Computed values

r2SCAN meta-GGA run on tetragonal yttrium indium germanide (Y₂InGe₂) (P4/mbm, tetragonal), (3 0 1) face finished: work function = 3.80 eV
r2SCAN meta-GGA run on orthorhombic lutetium zirconium gallium nitride (Lu₂Zr₄Ga₃N₃) (Cmcm, orthorhombic), (3 1 0) face finished: work function = 3.62 eV
r2SCAN meta-GGA run on triclinic NbW₉ intermetallic (P1̄, triclinic), (1 2 2̄) face finished: work function = 4.77 eV
r2SCAN meta-GGA run on orthorhombic zirconium phosphide (Zr₃P) (Pnma, orthorhombic), (2 0 1) face finished: work function = 3.60 eV
r2SCAN meta-GGA run on ErReB4 (Pbam), (041) surface finished: work function = 4.08 eV
r2SCAN meta-GGA run on tetragonal hafnium phosphide (Hf₃P) (I4̄, tetragonal), (1 0 0) face finished: work function = 3.45 eV
GGA-PBEsol run on cubic Ti₆IrGa intermetallic (Pm3̄, cubic), (2 1 0) face finished: work function = 3.97 eV
r2SCAN meta-GGA run on tetragonal ruthenium beryllium silicide (Ru₄Be₃Si) (P4/mmm, tetragonal), (3 1 2) face finished: work function = 4.60 eV
r2SCAN meta-GGA run on tetragonal cobalt rhodium beryllium silicide (Co₂Rh₂Be₃Si) (P4̄m2, tetragonal), (1 1 2) face, no spin finished: work function = 4.94 eV